Computed values

sodium zinc phosphate (#63) was studied in GGA-PBEsol, where its calculated density equals 3.71 g cm⁻³.

Within r²SCAN, PaNSe (#129) is found to have a calculated density of 10.11 g cm⁻³ and a cohesive energy E_c of 6.58 eV atom⁻¹.